Calculated properties

Ta3Ru4Ge (Im-3m), (211) surface by GGA-PBEsol -> specific surface energy 1.85 J/m²
BeCo2Ge (P-6m2), (11-21) surface by r²SCAN -> specific surface energy 0.99 J/m²
orthorhombic BaSi2, (010) surface by r²SCAN -> specific surface energy 0.54 J/m²
Fe2As (Amm2), (120) surface by r²SCAN -> specific surface energy 0.64 J/m²
Ga6PdCr5 (Immm), (121) surface by r²SCAN -> specific surface energy 1.26 J/m²
OsSb2O6 (P-1), (001) surface by r²SCAN -> specific surface energy 0.61 J/m²
AlHg6AgTe8 (P-42m), (001) surface by r2SCAN+rVV10 -> specific surface energy 0.24 J/m²
Sc2Pd3PtGa2 (Pmc21), (113) surface by r²SCAN -> specific surface energy 1.42 J/m²
LaLiGe (P63mc), (20-23) surface by r²SCAN -> specific surface energy 0.96 J/m²
ReNbBiO6 (Pc), (100) surface by r²SCAN (remark: may be polar) -> specific surface energy 1.05 J/m²
HgTa2Hf2Si (F222), (131) surface by r²SCAN -> specific surface energy 2.07 J/m²
Mn11V3Nb4 (P-3m1), (11-21) surface by r²SCAN -> specific surface energy 2.18 J/m²
Zr2TiN2 (C2/m), (201) surface by r²SCAN -> specific surface energy 1.96 J/m²
PtNi4Co (Cmmm), (151) surface by r²SCAN -> specific surface energy 2.23 J/m²
Ta11CrN12 (P-62m), (11-22) surface by r²SCAN -> specific surface energy 2.77 J/m²
CoKO2 (P1), (001) surface by r²SCAN (remark: may be polar) -> specific surface energy 0.39 J/m²
NbCu2LiS4 (I-4), (105) surface by r²SCAN -> specific surface energy 0.35 J/m²
L12 Fe3Ge, (110) surface by r²SCAN -> specific surface energy 2.06 J/m²
Al3CuCo2 (P4/mmm), (103) surface by r²SCAN -> specific surface energy 1.92 J/m²
AlMn3Ti2 (C2/m), (001) surface by r²SCAN -> specific surface energy 2.30 J/m²
SnBaGe (P-3m1), (10-12) surface by r²SCAN -> specific surface energy 0.59 J/m²
Fe10Mo2Dy (Immm), (110) surface by r²SCAN -> specific surface energy 2.38 J/m²
SrNaP (P-62m), (11-20) surface by r²SCAN (remark: may be polar) -> specific surface energy 0.77 J/m²
Mo2CrF9 (Cmcm), (010) surface by r2SCAN+U -> specific surface energy 0.76 J/m²
PtPdMn (Pmmm), (211) surface by r²SCAN -> specific surface energy 1.87 J/m²
Li3GeS2 (P-3m1), (0001) surface by r²SCAN -> specific surface energy 0.16 J/m²
Mo3NiLi2N6 (P63/mcm), (10-13) surface by r²SCAN -> specific surface energy 1.72 J/m²
Mn8Pr4GeSi3C4 (Pm), (100) surface by r²SCAN -> specific surface energy 1.76 J/m²
hexagonal-diamond Ge (P63/mmc), (10-11) surface by r²SCAN -> specific surface energy 1.13 J/m²; vs observed: Ge (Fd-3m): surface energy = 1.06 J/m² ({111} implied)
β-Li3AsO4, (010) surface by r²SCAN -> specific surface energy 0.54 J/m²
CsRbCu4F12 (Pmn21), (011) surface by r2SCAN+rVV10 -> specific surface energy 0.53 J/m²
VYO4 (I41/amd), (310) surface by r²SCAN -> specific surface energy 0.81 J/m²